DFT results

TiAl (titanium aluminide) in P4/mmm, No. 123, free-standing [110] nanowire (d = 0.93 nm), four-atom-cell indices, 12 atoms/period as Al6Ti6, 300 K, current along the axis
functional: PBEsol on rescaled r²SCAN geometries
remark: not checked against measurements; a lower magnetic state may have been missed
ballistic conductance: 4.59 G₀
Sharvin conductance per unit cross section G_Sh/A: 0.525 ×10¹⁵ S/m²
conductance per unit cross section relative to bulk in the ballistic limit: 0.592
electrical conductivity normalized to the bulk value for the same constant relaxation time: 0.283
relative contribution of the higher-conductance spin channel to the ballistic conductance: 50 %